Calculated properties

ZrTi2CN2 (I4/mmm, No. 139), substitutional vanadium impurity at the Ti site, substituted fraction x = 1/10 by DFT-PBEsol → a-axis length 3.115 Å, unit-cell edge length c 12.95 Å, average of the 6 shortest interatomic distances from the doping site 2.173 Å, volume change per atom -0.423 %
Tl3VSe4 (I-43m), As substituting for Se, 1 in 16 by DFT-PBEsol → a-axis length 7.633 Å, mean dopant–nearest-neighbour distance 2.363 Å, volume change per atom -1.027 %